compound & space group & system & theory & density of states within about 0.4 eV of the Fermi level [states/eV per atom] & energy relative to the unstrained cell [meV/atom] & uniaxial stress, positive in tension [GPa] \\
\hline
Nb9Ta2 & C2/m, no. 12 & +4.5% [001] uniaxial strain, lateral dimensions fixed & PBEsol & 1.448 & 22.91 & 9.414 \\